Q: What does RPBE ΔSCF on r2SCAN+rVV10 geometries give for a surface Cu atom (bonded to 9 Cu, and to Cl of the adsorbate; level with the adsorbate-free surface's top heavy atom; one of 6 alike) beside reacted SOCl2 (split into OS (on Cu) and 2 × Cl (on Cu)) on bare (111)-oriented copper surface (coverage = 1.14/nm2) (remark: other products may be lower)?
A: The copper 2p3/2 electron binding energy below the Fermi level after calibration against a single experimental peak is 932.62 eV and the Cu 2p3/2 binding energy shift relative to the substrate peak is -0.19 eV.